* bixbyite In2O3, Ru on the In site (Ru_In), charge +1, spin 1, on the In site with 6 O at a mean 2.18 Å, about Ci symmetry, nucleus: In with 6 O at 2.12 to 2.30 Å, 3.34 Å from the atom with the most spin, mean of 2 alike: HSE06 hybrid DFT ¹¹⁵In nuclear quadrupole coupling constant 171 MHz, EFG asymmetry parameter η 0.74, spin density integrated over the atom's Voronoi cell 0.009 electrons, PAW-sphere s spin population of the atom 0.005 electrons, p-projected spin magnetization within the atom's PAW sphere 0.005 electrons, atomic d spin population ρd (PAW sphere) 0.001 electrons
* InGaZnO4 (P2/m, no. 10), N-vacancy pair (N_O–V_In), Ga and Zn ordered in rows, charge +1, spin 1/2, on the In site with 6 O at a mean 2.19 Å and the O site with 1 Ga and 3 In at a mean 2.15 Å, about C1 symmetry, nucleus: In with 6 O at 2.11 to 2.46 Å, 2.85 Å from the atom with the most spin: r2SCAN on HSE06 geometries ¹¹⁵In nuclear quadrupole coupling constant -256 MHz, spin density integrated over the atom's Voronoi cell 0.006 electrons